Computed values

FeNi2 intermetallic in #65; GGA-PBE; d_max from Fe to its first coordination shell 2.530 Å
Fe3Co2 intermetallic in #69; GGA-PBEsol; d_max from Fe to its first coordination shell 2.435 Å
iron digermanide in #69, at 10 GPa; GGA-PBEsol; d_max from Fe to its first coordination shell 2.469 Å; volume change -5.580 %
CoFe intermetallic in #65, -1% uniaxial strain along [001]; GGA-PBEsol; d_max from Fe to its first coordination shell 2.430 Å; ⟨ε⊥⟩ 0.338 %
FeZn13 intermetallic in #12, +1% biaxial strain in the (001) plane; r²SCAN; d_max from Fe to its first coordination shell 2.573 Å
Fe4Co3Ni in Cmmm; GGA-PBEsol; d_max from Fe to its first coordination shell 2.848 Å
Zr2FeSe2S2 in #8, -1% biaxial strain in the (001) plane; GGA-PBE; d_max from Fe to its first coordination shell 2.453 Å; out-of-plane strain ε⊥ for the (001) orientation 0.812 %
MnFe2Pt3Ni6 intermetallic in #25, +1.2% biaxial strain in the (100) plane; GGA-PBEsol; d_max from Fe to its first coordination shell 2.607 Å; out-of-plane strain ε⊥ for the (100) orientation -1.408 %